formula; functional; remark; formation energy of a Ru vacancy, E_f^vac [eV]; SIA formation energy of Ru [eV]
self-diffusion along a symmetrical (11-24)[1-100] tilt grain boundary in hexagonal close-packed ruthenium; r²SCAN; this method missed its lab check; 1.55; 1.38